MoN2F4 (P-1), +0.8% uniaxial strain along [100] / DFT (LDA) / largest on-site spin moment: 0.966 μ_B
FeGa<sub>2</sub>Se<sub>4</sub> (P-42m, tetragonal) / HSE12s (remark: not the ground state) / largest on-site spin moment: 3.629 μ_B
Na<sub>2</sub>MnSnBr<sub>6</sub> (R3, rhombohedral) / DFT (LDA) / largest on-site spin moment: 4.256 μ_B
Sr2MnSnO6 (I4/m), +2.4% biaxial strain in the (001) plane, other dimensions held / DFT-PBEsol / largest on-site spin moment: 2.538 μ_B / strain energy E<sub>s</sub>: 15.52 meV atom⁻¹ / ⟨σ<sub>∥</sub>⟩ (tension positive): 8.154 GPa